DFT results

According to r²SCAN+rVV10, the (201̄) facet of Ni₂PtS₆ (nickel platinum sulfide) [C2/m] (terminated by 3 S over Ni₂Pt) has an E_cleav of 22.4 meV/Å^2 and a mean of the two principal surface stresses (tension positive) of 0.1 N/m. According to r²SCAN+rVV10, the (001) facet of AgBSe₂ [P1̄] (terminated by Se over Se and B) has an E_cleav of 13.7 meV/Å^2 and a mean of the two principal surface stresses (tension positive) of 0.1 N/m. At the r²SCAN+rVV10 level, the (001) facet of ThTe₂I₂ [C2/m] (terminated by Te over 2 I) shows an E_cleav of 14.7 meV/Å^2 and a mean of the two principal surface stresses (tension positive) of 0.0 N/m. According to r²SCAN+rVV10, the (0001) facet of Bi₂SnTe₄ (bismuth tin telluride) [R3̄m] (terminated by Te over Bi) has an E_cleav of 19.4 meV/Å^2 and a mean of the two principal surface stresses (tension positive) of 0.1 N/m.